DFT results

1. (101)-oriented alpha-cristobalite SiO₂ with 4.9 Q3 Si-OH surface sites per nm², band of the Si-O stretch of OH bonded to Si (mixed with the bend of OH bonded to Si; motion of the slab's own bonds; the higher in wavenumber of 2 such; one mode per cell) at the reacting site before the step O-SiMe3* + ZrCp(NMe2)3 → O-Zr(C5H5)(NMe2)2* + SiMe3(NMe2) (earlier: SiMe3(NMe2) binds at O-H and loses NMe2 as HNMe2), cell area 1.6 nm²: GGA-PBEsol (remark: not checked against measurements; rough, from few k-points) in-plane IR intensity per cell (x + y) 39 km/mol